First-principles data

RPA@PBEsol gives Co₃Pd in #187 (no spin) (remark: doubtful: it includes the strain energy of another functional's geometry) a ΔE vs. the FM-initialized calculation of 424.8 meV per Co atom. N12 gives double perovskite Ca₂CoTeO₆ (no spin) (remark: doubtful: it includes the strain energy of another functional's geometry) a ΔE vs. the FM-initialized calculation of 219.9 meV per Co atom.